Relaxed structures from a DFT study of an ordered monolayer of the phosphonic acid C12H27O3P (R-PO(OH)2 → RPO3H* + H*, R = dodecyl, H* on a surface anion) on bare β-Ga2O3(010)

They can include metastable forms, forms that only their symmetry keeps from distorting, and reference structures, such as a clean host or a free molecule. Many lattices were held, and may come from another functional. Learned potentials proposed many of the starting structures, and made any amorphous part.

A slab (36 C, 24 Ga, 81 H, 45 O and 3 P atoms), relaxed in rev-vdW-DF2 with the first 20 atoms held:
189
Lattice="2.8843 11.8541 0 -5.7975 0 0 0 0 48" pbc="T T F"
O -4.342 0.069 1.014
O -4.298 3.641 1.036
O -1.664 3.983 1
O -1.263 7.878 1
O 1.372 8.219 1.035
O 1.416 11.791 1.014
Ga -4.383 1.8 1.404
Ga -0.049 4.481 1.366
Ga -2.877 7.38 1.366
Ga 1.456 10.06 1.404
Ga -1.458 0.983 2.488
Ga -2.792 4.064 2.471
Ga -0.135 7.796 2.471
Ga -1.469 10.877 2.488
O 0.099 5.854 2.574
O -3.025 6.006 2.574
O 0.068 2.008 2.723
O -2.979 2.07 2.684
O 0.053 9.79 2.684
O -2.995 9.852 2.722
O -4.228 3.883 4.146
O -1.632 4.063 4.104
O -1.29 7.802 4.122
O -1.435 11.828 4.137
O -1.488 0.03 4.157
Ga -0.003 4.905 4.193
Ga -2.923 6.955 4.2
O 1.303 7.981 4.156
Ga -4.47 1.897 4.264
Ga 1.546 9.962 4.269
Ga -1.463 1.042 5.721
O -3.041 2.053 5.693
Ga -2.807 4.032 5.652
O 0.067 5.905 5.728
O -2.949 5.956 5.736
Ga -0.118 7.819 5.675
O 0.112 9.798 5.722
Ga -1.468 10.819 5.685
O 0.134 1.961 5.774
O -3.061 9.894 5.79
O -4.214 3.884 7.237
O -1.576 3.958 7.18
Ga 0.015 4.851 7.247
O 1.359 7.966 7.249
O -1.507 0.061 7.326
Ga -4.436 1.887 7.312
Ga -2.869 6.966 7.288
O -1.264 7.836 7.288
Ga 1.493 9.988 7.319
O -1.429 11.816 7.259
O -3.078 2.115 8.692
Ga -2.724 3.961 8.708
O 0.125 9.728 8.727
O 0.031 1.991 8.76
O -3.082 5.823 8.756
O -0.122 5.897 8.792
Ga 0.071 7.826 8.751
O -3.008 9.938 8.785
Ga -1.37 10.767 8.784
Ga -1.571 1.089 8.887
H 0.298 2.611 9.517
H 0.444 5.488 9.503
H -2.683 6.341 9.551
H -3.334 9.876 9.741
O 1.066 7.588 10.367
O -1.294 11.687 10.376
O -2.014 3.909 10.488
O 0.547 3.908 10.522
O -2.173 7.428 10.476
O -1.683 0.398 10.607
P -3.463 7.956 11.177
P -0.731 4.24 11.296
H -1.272 6.437 11.254
P -0.084 11.742 11.339
O -3.374 9.486 11.367
H 1.252 9.982 11.731
O -0.751 5.735 11.791
O 0.258 10.397 12.011
H -3.691 1.982 12.113
H -3.724 6.044 12.522
H -5.557 0.327 12.641
C -3.5 1.015 12.615
H -0.861 2.273 12.593
C -3.594 7.115 12.765
C -0.78 3.34 12.853
H 0.124 7.606 13.145
H -2.657 1.144 13.31
H 0.217 3.484 13.309
H -2.866 3.675 13.334
H -2.61 7.216 13.259
C -4.751 0.534 13.369
C 1.079 7.584 13.696
H -1.585 10.255 13.73
C -1.883 3.762 13.832
H -5.09 1.384 13.986
H 1.274 8.617 14.037
H -1.763 4.828 14.088
C -1.708 11.188 14.306
H 0.862 5.603 14.517
H 1.96 10.961 14.603
H -1.74 1.844 14.843
C 0.964 6.64 14.894
H -0.79 11.306 14.917
C -1.873 2.91 15.108
C -2.928 11.102 15.223
H -4.026 2.916 15.309
H -1.154 6.868 15.269
H -3.886 6.66 15.469
H -0.144 0.226 15.731
H -0.984 3.167 15.715
C -0.203 6.933 15.836
H -2.846 9.015 15.827
C -3.137 3.041 15.96
H -0.142 7.973 16.209
C -2.874 10.018 16.295
H -3.212 4.062 16.38
H -3.115 0.991 16.643
H -0.209 4.922 16.62
H 0.794 10.028 16.666
H -1.932 10.114 16.871
C -0.242 5.956 17.012
C -3.196 2.005 17.084
C 1.733 10.119 17.249
H 0.447 1.975 17.284
H -2.383 6.011 17.319
H 0.681 6.073 17.614
H -2.308 2.12 17.737
H 1.713 11.136 17.69
C -4.462 2.081 17.937
C -1.459 6.101 17.924
H 1.748 8.068 17.943
H -4.539 3.085 18.398
H -1.482 7.117 18.362
C 1.731 9.088 18.373
H -4.46 0.008 18.568
H -1.437 4.045 18.593
H -0.404 9.128 18.711
C -4.512 1.013 19.032
C -1.484 5.057 19.041
H -3.133 9.185 18.962
H -0.865 1.004 19.291
H -3.628 5.058 19.336
C 0.526 9.23 19.304
H -3.608 1.102 19.667
H -0.566 5.155 19.654
H 0.505 10.255 19.722
C 0.043 1.104 19.918
C -2.709 5.149 19.95
H 0.552 7.191 20.027
H -0.01 2.115 20.369
H -2.753 6.153 20.413
C 0.513 8.215 20.445
H -2.674 3.078 20.58
H -2.872 10.895 20.582
H -1.628 8.211 20.756
C 0.01 0.054 21.029
C -2.726 4.082 21.045
H 1.437 8.331 21.046
H -2.133 0.04 21.345
H 0.927 4.075 21.338
C -0.706 8.344 21.358
H -4.867 0.142 21.639
H -1.81 4.179 21.661
H -0.757 9.373 21.763
C -1.21 0.174 21.943
C -3.952 4.158 21.954
H -0.645 6.316 22.104
H -1.261 1.203 22.349
H -3.997 5.157 22.429
C -0.711 7.341 22.513
H -3.932 2.084 22.563
H 1.731 10.002 22.698
H -2.87 7.312 22.818
C -3.976 3.081 23.039
H 0.202 7.486 23.122
C 1.676 11.03 23.102
H -0.337 3.077 23.343
C -1.947 7.464 23.403
H -0.481 11.015 23.44
H -3.06 3.165 23.655
H 2.597 11.173 23.698
C 0.588 3.171 23.937
H -2.009 8.465 23.861
C 0.453 11.167 24.009
H -1.94 6.721 24.216
H -2.479 0.318 24.459
H 0.548 4.141 24.46
H 0.577 2.376 24.7
H 0.468 10.431 24.827

A slab (36 C, 24 Ga, 81 H, 45 O and 3 P atoms), relaxed in rev-vdW-DF2 with the first 20 atoms held:
189
Lattice="2.8843 11.8541 0 -5.7975 0 0 0 0 48" pbc="T T F"
O -4.342 0.069 1.014
O -4.298 3.641 1.036
O -1.664 3.983 1
O -1.263 7.878 1
O 1.372 8.219 1.035
O 1.416 11.791 1.014
Ga -4.383 1.8 1.404
Ga -0.049 4.481 1.366
Ga -2.877 7.38 1.366
Ga 1.456 10.06 1.404
Ga -1.458 0.983 2.488
Ga -2.792 4.064 2.471
Ga -0.135 7.796 2.471
Ga -1.469 10.877 2.488
O 0.099 5.854 2.574
O -3.025 6.006 2.574
O 0.068 2.008 2.723
O -2.979 2.07 2.684
O 0.053 9.79 2.684
O -2.995 9.852 2.722
O -1.636 4.056 4.107
O -1.292 7.8 4.1
O 1.3 7.985 4.145
O -1.485 0.042 4.155
O -4.227 3.874 4.151
Ga -0.003 4.898 4.195
Ga -2.925 6.961 4.189
O -1.442 11.821 4.161
Ga -4.467 1.89 4.27
Ga 1.536 9.975 4.264
Ga -0.114 7.811 5.639
Ga -1.443 1.042 5.723
O -3.033 2.045 5.72
Ga -2.809 4.046 5.656
O 0.047 5.883 5.736
O -2.981 5.969 5.722
O 0.105 9.818 5.704
Ga -1.482 10.821 5.732
O 0.152 1.967 5.795
O -3.081 9.899 5.786
O -4.2 3.899 7.245
O -1.633 4.008 7.21
Ga -2.932 7.032 7.24
O -1.326 7.887 7.166
O 1.26 7.951 7.222
O -1.484 0.069 7.327
Ga -4.385 1.872 7.326
Ga -0.006 4.818 7.261
Ga 1.464 9.992 7.307
O -1.477 11.789 7.35
O 0.038 2.169 8.701
Ga -2.84 4.039 8.724
Ga -0.14 7.864 8.663
O -2.954 9.676 8.693
O 0.12 9.763 8.699
O -3.053 2.096 8.751
O 0.034 5.893 8.792
O -2.862 5.999 8.778
Ga -1.511 1.125 8.876
Ga -1.418 10.723 8.888
H -0.556 5.501 9.485
H -3.348 6.449 9.527
H -3.352 9.259 9.503
H 0.4 2.362 9.612
O -1.538 3.968 10.298
O 1.622 7.793 10.349
O -1.105 0.145 10.41
O -0.877 7.816 10.485
O -3.939 4.309 10.577
O -1.532 11.4 10.6
P -5.596 0.35 11.254
H 0.945 5.343 11.262
P 0.429 7.531 11.282
O -5.219 1.816 11.402
P -2.666 3.871 11.364
H -3.852 2.089 11.697
O 0.447 6.049 11.827
O -2.861 2.424 11.922
H -2.015 5.895 12.432
H 0.397 9.571 12.488
C -2.337 4.905 12.796
C 0.445 8.509 12.788
H -2.595 10.453 12.876
H 1.659 11.337 12.895
C 2.755 11.461 12.871
H -3.209 8.427 13.041
H -0.402 3.985 13.142
H -3.304 5.031 13.318
H -0.486 8.281 13.338
C 1.683 8.195 13.634
C -1.294 4.273 13.727
H -3.383 0.92 13.792
H 1.723 7.108 13.823
H -0.001 1.473 13.959
C -5.493 0.421 14.1
H -1.708 3.337 14.144
H -0.486 6.148 14.427
C -4.016 0.369 14.511
H -0.78 11.171 14.505
H 1.501 9.999 14.833
C -0.875 5.207 14.86
H -0.284 0.044 14.954
C 1.731 8.927 14.973
H -1.934 9.254 15
H 1.015 4.2 15.121
H -1.76 5.483 15.468
H 0.938 8.532 15.637
C -2.701 8.774 15.64
H -2.431 7.7 15.674
C 0.19 4.581 15.757
C -3.853 0.945 15.925
H -1.796 1.637 15.912
H -4.245 1.979 15.941
H -0.234 3.69 16.263
H 1.234 6.397 16.284
H 0.896 11.788 16.347
C -2.432 0.938 16.488
H -4.506 0.37 16.611
C 0.773 5.533 16.8
C -2.614 9.353 17.049
H -0.524 9.915 17.023
H -2.955 10.406 17.041
H -3.24 4.343 17.052
H -0.041 5.949 17.427
H -0.818 8.242 17.513
C -1.201 9.277 17.626
C -3.982 4.862 17.692
H -3.316 8.814 17.712
C -2.377 1.293 17.977
H -2.718 6.584 18.013
H -0.38 2.138 18.055
H -2.87 2.268 18.147
H -0.435 0.392 18.304
H -4.472 4.068 18.291
H -2.976 0.553 18.542
C -0.96 1.336 18.553
C -3.245 5.824 18.622
H -1.548 4.515 18.91
C -1.112 9.681 19.095
H 0.961 10.319 19.106
H -3.977 6.38 19.241
H -1.511 10.707 19.22
C -2.238 5.121 19.532
H 0.727 8.605 19.459
H -0.869 6.777 19.74
H -1.775 9.027 19.693
C 0.308 9.613 19.655
C -0.919 1.538 20.069
H -4.761 2.464 20.184
H -2.775 4.4 20.18
H -4.735 0.706 20.321
H -1.467 2.46 20.336
C -1.421 6.078 20.398
H -1.469 0.71 20.556
C -5.298 1.606 20.636
H 0.231 4.717 20.721
H -2.106 6.706 21.002
C 0.378 9.901 21.153
H 2.443 10.561 21.249
C -0.43 5.373 21.324
H 0.959 7.014 21.437
H -0.038 10.907 21.351
H -3.569 8.825 21.474
H -0.283 9.194 21.688
C 1.789 9.809 21.733
H -0.982 4.702 22.011
C 0.426 6.344 22.135
C -5.243 1.717 22.16
H -3.249 0.908 22.348
H -3.302 2.666 22.267
H -0.01 2.61 22.49
H -3.675 5.016 22.474
H 0.035 0.848 22.608
C -3.815 1.788 22.704
H -0.237 6.996 22.736
C -4.362 5.656 23.052
C 1.838 9.991 23.251
H -1.851 10.548 23.375
H 1.442 10.99 23.513
H -3.753 6.388 23.606
H -2.16 8.814 23.61
H 1.154 9.261 23.724
H 0.928 5.015 23.791
C -2.552 9.824 23.823
C -3.747 1.852 24.228
H -2.706 1.899 24.586
H -4.273 2.741 24.613
H -4.219 0.965 24.682
H -2.534 9.967 24.914

A slab (36 C, 24 Ga, 81 H, 45 O and 3 P atoms), relaxed in rev-vdW-DF2 with the first 20 atoms held:
189
Lattice="2.8843 11.8541 0 -5.7975 0 0 0 0 48" pbc="T T F"
O -4.342 0.069 1.014
O -4.298 3.641 1.036
O -1.664 3.983 1
O -1.263 7.878 1
O 1.372 8.219 1.035
O 1.416 11.791 1.014
Ga -4.383 1.8 1.404
Ga -0.049 4.481 1.366
Ga -2.877 7.38 1.366
Ga 1.456 10.06 1.404
Ga -1.458 0.983 2.488
Ga -2.792 4.064 2.471
Ga -0.135 7.796 2.471
Ga -1.469 10.877 2.488
O 0.099 5.854 2.574
O -3.025 6.006 2.574
O 0.068 2.008 2.723
O -2.979 2.07 2.684
O 0.053 9.79 2.684
O -2.995 9.852 2.722
O -1.494 0.02 4.136
O -4.219 3.893 4.149
O -1.638 4.07 4.127
O -1.295 7.794 4.121
O -1.431 11.836 4.14
Ga -4.457 1.911 4.246
Ga 0 4.902 4.196
Ga -2.926 6.946 4.211
O 1.298 7.971 4.155
Ga 1.539 9.946 4.255
Ga -1.454 1.037 5.681
O 0.133 1.971 5.73
O -3.032 2.069 5.71
Ga -2.791 4.049 5.7
O 0.052 5.916 5.725
Ga -0.143 7.826 5.698
O 0.093 9.798 5.7
Ga -1.483 10.824 5.689
O -2.944 5.966 5.77
O -3.068 9.889 5.771
O -1.597 0.014 7.239
O -4.218 3.918 7.249
Ga -4.419 1.898 7.265
O -1.547 3.929 7.273
Ga 0.008 4.942 7.279
Ga -2.903 7.022 7.306
O -1.29 7.878 7.287
O 1.315 7.988 7.269
Ga 1.45 9.956 7.271
O -1.469 11.829 7.269
H -0.681 2.797 8.007
O -0.159 2.072 8.498
O -3.128 2.077 8.735
O 0.098 9.774 8.743
Ga -1.648 0.979 8.824
O -2.879 5.84 8.774
O 0.002 6.009 8.802
O -3.059 10.043 8.754
Ga -1.393 10.813 8.82
Ga -2.869 3.945 8.86
Ga -0.07 7.907 8.898
H 0.646 5.611 9.457
H -2.315 6.29 9.463
H 2.332 10.06 9.657
O -1.379 3.885 10.23
O -4.555 4.207 10.157
O -1.789 7.756 10.203
O 1.395 7.661 10.288
O -1.264 11.753 10.431
O -1.617 0.166 10.466
H -5.1 1.537 10.701
P -0.005 3.669 10.895
P -3.091 8.028 11
O 0.228 2.161 11.31
P 0.025 11.581 11.335
O -3.158 9.553 11.407
H 1.634 9.824 11.669
O 0.269 10.196 11.887
H -3.123 1.906 12.223
H -3.101 6.032 12.32
H -0.295 5.52 12.388
C -0.111 4.44 12.527
C -3.003 7.109 12.554
C -3.093 0.901 12.675
H -5.195 0.369 12.88
H -2.187 3.974 12.905
H 0.881 4.325 13.001
H -1.988 7.276 12.96
H 0.724 7.461 13.096
H -2.178 0.845 13.29
H -1.059 2.668 13.268
C -1.202 3.756 13.358
C -4.351 0.65 13.53
C 1.725 7.573 13.551
H 1.847 8.655 13.738
H -4.635 1.617 13.988
H -1.126 10.471 14.223
C -1.338 11.469 14.648
H -4.088 5.738 14.712
C -1.244 4.088 14.849
H 2.33 11.122 14.827
C -4.024 6.83 14.885
H -1.449 5.163 15.01
H -3.293 3.434 15.053
H -2.095 2.167 15.337
H -0.255 3.883 15.305
H -0.323 7.117 15.308
H -0.482 11.727 15.304
H -3.045 7.008 15.374
C -2.314 3.235 15.535
C -2.627 11.448 15.474
H 0.048 0.636 15.776
C 0.646 7.254 15.827
H 0.724 8.339 16.036
H -2.463 9.517 16.463
C -2.595 10.584 16.734
H 0.663 5.389 16.922
C -2.459 3.431 17.041
H 1.052 10.481 16.972
H -4.51 2.744 17.118
C 0.628 6.475 17.141
H -2.689 4.49 17.264
H -1.711 10.859 17.343
H -3.312 1.475 17.41
H -1.513 6.552 17.414
H -1.492 3.212 17.538
C -3.549 2.535 17.632
C 1.938 10.758 17.578
H 1.548 6.698 17.717
H 1.816 11.834 17.818
C -0.599 6.764 18.005
H -0.64 7.844 18.247
H 2.031 8.877 18.653
C 1.932 9.957 18.879
H -0.543 4.87 19.046
C -3.738 2.708 19.137
H -0.219 9.933 19.117
H 0.005 2.025 19.196
C -0.633 5.946 19.295
H -3.974 3.768 19.357
H -4.599 0.755 19.515
H -2.784 5.91 19.509
H -2.972 10.226 19.477
C -4.836 1.818 19.72
H -2.781 2.494 19.655
C 0.675 10.19 19.719
H 0.256 6.192 19.909
H 0.586 11.27 19.951
C -1.898 6.164 20.123
H -1.998 7.24 20.369
H 0.759 8.311 20.791
C 0.656 9.389 21.021
C -5.031 2.018 21.223
H -1.813 4.27 21.168
H -1.497 9.35 21.247
H -1.288 1.341 21.308
H 0.529 3.081 21.42
C -1.925 5.345 21.413
H -0.095 0.072 21.626
H -4.074 5.242 21.629
H 1.544 9.658 21.625
H -4.073 1.819 21.743
C -0.328 1.137 21.824
C -0.607 9.612 21.853
H -1.045 5.61 22.03
H -0.707 10.69 22.089
C -3.198 5.547 22.234
H -3.334 6.627 22.443
H -0.546 7.729 22.916
C -0.631 8.806 23.153
C -0.511 1.344 23.329
H -3.058 3.697 23.343
H -2.59 0.694 23.45
H -2.797 8.787 23.414
H -0.734 2.409 23.523
C -3.203 4.774 23.553
H -5.351 1.136 23.843
H 0.43 4.629 23.78
H 0.264 9.057 23.753
H 1.477 11.254 23.753
C -1.617 0.47 23.92
C -1.89 9.054 23.983
H -2.334 5.088 24.16
H -1.976 10.118 24.263
C -4.49 4.975 24.352
H 1.151 6.041 24.589
H -1.892 8.461 24.911
H -1.724 0.625 25.005
H -4.472 4.418 25.302

A slab (24 C, 24 Ga, 54 H, 42 O and 2 P atoms), relaxed in rev-vdW-DF2 with the first 20 atoms held:
146
Lattice="2.8843 11.8541 0 -5.7975 0 0 0 0 48" pbc="T T F"
O -4.342 0.069 1.014
O -4.298 3.641 1.036
O -1.664 3.983 1
O -1.263 7.878 1
O 1.372 8.219 1.035
O 1.416 11.791 1.014
Ga -4.383 1.8 1.404
Ga -0.049 4.481 1.366
Ga -2.877 7.38 1.366
Ga 1.456 10.06 1.404
Ga -1.458 0.983 2.488
Ga -2.792 4.064 2.471
Ga -0.135 7.796 2.471
Ga -1.469 10.877 2.488
O 0.099 5.854 2.574
O -3.025 6.006 2.574
O 0.068 2.008 2.723
O -2.979 2.07 2.684
O 0.053 9.79 2.684
O -2.995 9.852 2.722
O -1.626 4.068 4.093
O -1.294 7.812 4.111
O 1.302 7.99 4.14
O -1.443 11.823 4.134
O -1.489 0.042 4.188
O -4.229 3.874 4.152
Ga 0.003 4.909 4.203
Ga -2.926 6.965 4.189
Ga 1.531 9.975 4.248
Ga -4.481 1.89 4.27
Ga -2.794 4.031 5.633
O -3.039 2.051 5.705
O 0.087 5.924 5.73
O -2.959 5.958 5.716
Ga -0.117 7.822 5.663
O 0.102 9.804 5.689
Ga -1.489 10.798 5.669
Ga -1.475 1.008 5.811
O 0.121 1.938 5.785
O -3.086 9.891 5.798
O -1.549 4.045 7.145
O -4.241 3.885 7.236
Ga -2.886 7.003 7.242
O -1.284 7.872 7.234
O 1.339 7.986 7.238
O -1.422 11.785 7.224
Ga -4.445 1.873 7.295
Ga 0.044 4.935 7.295
Ga 1.416 9.993 7.256
O -1.509 0.036 7.443
O -3.032 2.173 8.614
Ga -2.714 3.989 8.638
O -3.014 5.865 8.726
O 0.178 9.746 8.678
O 0.145 1.602 8.822
Ga -0.054 7.887 8.813
Ga -1.225 10.916 8.828
O 0.039 5.96 8.881
Ga -1.663 1.049 9.151
O -2.821 9.979 9.217
H -0.555 5.487 9.544
H -3.47 6.334 9.476
H 0.505 2.171 9.593
O -3.186 0.024 10.128
O -1.495 4.193 10.107
O 1.746 7.891 10.054
O -1.476 8.011 10.17
P -2.813 8.771 10.289
H -3.619 0.822 10.508
O 0.7 3.14 10.852
O -1.479 1.793 10.98
P -0.798 3.19 11.123
H 1.137 10.631 11.412
C -2.869 9.514 11.93
H -3.008 4.755 12
H -2.082 10.293 11.952
C 1.555 10.098 12.281
H 0.854 9.268 12.492
H -2.557 8.732 12.646
C -1.15 3.908 12.739
H -0.46 4.771 12.791
H -3.066 0.265 12.872
C -2.596 4.381 12.953
H -0.596 0.046 13.216
H -3.238 3.53 13.239
H 1.317 6.4 13.215
H -0.821 3.197 13.516
C 1.601 11.068 13.463
H -2.003 6.322 13.682
C 0.22 11.64 13.785
C -2.676 5.499 13.995
H -0.473 10.813 14.038
C -4.087 6.052 14.192
H -4.462 1.814 14.262
H 2.021 10.564 14.356
H 1.04 5.236 14.523
H -0.184 8.105 14.489
H -1.966 1.633 14.662
C -2.663 0.811 14.918
H -3.493 8.022 14.875
H -2.282 5.14 14.966
C -4.049 1.392 15.201
C 1.647 7.194 15.206
C 0.234 7.728 15.444
H -4.738 0.576 15.494
H -0.067 3.462 15.656
H -2.26 0.349 15.841
H -0.424 6.893 15.754
H -1.66 9.771 15.831
H -3.369 3.293 15.98
H -3.73 6.845 16.17
H 0.823 9.675 16.19
C -4.046 2.471 16.284
C 0.174 8.833 16.499
C 0.365 3.042 16.586
C -1.24 9.351 16.766
H -0.313 2.222 16.889
H -1.461 5.078 17.03
H -1.896 8.503 17.039
H -3.614 2.054 17.215
H 2.672 11.35 17.193
H 1.052 4.945 17.349
H 0.606 8.453 17.446
H -0.628 11.251 17.599
C 0.376 4.126 17.664
C -1.296 10.411 17.867
C -1.009 4.701 17.968
C -2.701 10.949 18.135
H -1.676 3.891 18.322
H -2.851 6.783 18.373
H 2.432 10.115 18.435
H -1.669 1.144 18.535
H 0.813 3.713 18.595
H -0.326 6.639 18.635
H -0.884 9.983 18.803
H -4.956 1.013 18.905
C -0.988 5.832 18.998
C -5.625 0.186 19.207
C -2.378 6.398 19.292
C -1.234 0.727 19.46
H -3.045 5.623 19.704
H 0.974 11.784 19.809
H -0.531 5.463 19.935
H -2.336 7.227 20.017
H -2.321 11.639 20.149
H -1.235 1.526 20.218

A slab (24 C, 24 Ga, 54 H, 42 O and 2 P atoms), relaxed in rev-vdW-DF2 with the first 20 atoms held:
146
Lattice="2.8843 11.8541 0 -5.7975 0 0 0 0 48" pbc="T T F"
O -4.342 0.069 1.014
O -4.298 3.641 1.036
O -1.664 3.983 1
O -1.263 7.878 1
O 1.372 8.219 1.035
O 1.416 11.791 1.014
Ga -4.383 1.8 1.404
Ga -0.049 4.481 1.366
Ga -2.877 7.38 1.366
Ga 1.456 10.06 1.404
Ga -1.458 0.983 2.488
Ga -2.792 4.064 2.471
Ga -0.135 7.796 2.471
Ga -1.469 10.877 2.488
O 0.099 5.854 2.574
O -3.025 6.006 2.574
O 0.068 2.008 2.723
O -2.979 2.07 2.684
O 0.053 9.79 2.684
O -2.995 9.852 2.722
O -4.223 3.878 4.138
O -1.619 4.068 4.088
O -1.282 7.815 4.118
O -1.489 0.028 4.167
Ga -4.465 1.882 4.246
Ga 0.009 4.916 4.208
Ga -2.917 6.977 4.184
O 1.304 7.993 4.155
O -1.444 11.81 4.152
Ga 1.535 9.963 4.271
Ga -2.798 4.052 5.614
Ga -1.455 1.012 5.749
O -3.024 2.04 5.677
O 0.08 5.915 5.746
O -2.952 5.975 5.709
Ga -0.118 7.824 5.686
O 0.108 9.818 5.726
Ga -1.486 10.804 5.716
O 0.131 1.947 5.75
O -3.092 9.905 5.827
O -1.559 4.011 7.129
Ga -4.411 1.882 7.232
O -4.202 3.905 7.17
Ga -2.907 7.001 7.248
O -1.296 7.861 7.243
Ga 0.035 4.892 7.298
O 1.304 7.981 7.253
Ga 1.443 9.974 7.337
O -1.457 11.802 7.284
O -1.44 0.057 7.414
O -3.068 2.097 8.584
Ga -2.743 3.954 8.602
O 0.088 2.14 8.664
O -3.033 5.833 8.712
O 0.123 9.804 8.729
Ga -0.101 7.891 8.835
Ga -1.496 1.194 8.912
O -0.019 5.905 8.893
Ga -1.319 10.935 8.925
O -2.921 9.833 9.043
H -3.528 6.277 9.453
H 0.498 2.333 9.559
H -0.6 5.463 9.57
O 1.628 7.813 9.996
O -1.583 7.956 10.124
O -1.72 4.006 10.186
P -2.928 8.712 10.204
O -1.516 11.843 10.465
H -3.727 0.677 10.649
O -1.655 1.467 10.761
P -1.185 2.928 11.227
O 0.314 3.033 11.319
H 0.739 10.073 11.359
H 1.864 11.359 11.803
H -3.328 4.835 11.926
C -3.045 9.401 11.856
H -2.093 9.897 12.1
C 1.553 10.334 12.059
H -3.125 8.493 12.487
H -2.948 2.455 12.721
C -2.148 3.214 12.74
H -0.724 11.436 12.809
C -2.807 4.597 12.868
H -2.043 5.382 13.025
H 0.67 6.109 13.155
C 0.984 10.296 13.48
H -1.498 2.992 13.605
H -2.392 0.527 13.659
H 0.516 9.309 13.66
C -0.041 11.413 13.679
H -4.535 3.759 13.817
C -3.833 4.594 14.002
C 1.157 5.887 14.127
H -5.422 0.597 14.164
H 1.8 10.395 14.222
H -3.964 6.739 14.338
H -1.241 7.327 14.476
H -4.232 1.578 15.022
H -3.332 4.378 14.966
H -0.58 4.943 15.002
H -1.405 10.352 14.982
C -0.872 11.322 14.956
C -4.769 0.61 15.061
C 0.096 5.792 15.227
C -0.737 7.059 15.427
H -1.514 1.665 15.533
H -0.066 7.907 15.666
H -0.208 11.331 15.843
H -3.131 8.463 15.859
H 0.592 5.533 16.183
C -5.628 0.563 16.323
H -0.302 2.676 16.332
H -2.461 6.071 16.287
C -0.839 1.709 16.41
H 2.515 11.451 16.368
C -1.781 6.909 16.536
C -2.607 8.171 16.791
H -3.339 2.814 16.86
H -1.929 9.011 17.033
H -4.971 0.586 17.215
H 0.818 9.556 17.243
H -1.271 6.613 17.474
C -1.682 1.698 17.686
H -2.142 3.813 17.695
H 1.496 7.155 17.671
H -2.223 0.735 17.757
C -2.685 2.849 17.753
C -3.631 8.002 17.915
H 0.576 3.974 18.17
C 1.324 9.249 18.181
H 1.987 10.092 18.457
H -1.014 1.738 18.569
H -1.094 10.62 18.617
H -3.104 7.713 18.846
C -3.558 2.84 19.01
C -4.553 4 19.047
H -4.029 4.97 19.034
H -0.387 8.209 18.994
H -4.102 1.878 19.066
C 0.273 9.05 19.275
C -0.568 10.301 19.533
H -2.909 2.875 19.904
H 0.613 3.972 19.949
H 0.062 11.143 19.862
H 0.777 8.74 20.21
H -1.329 10.127 20.31
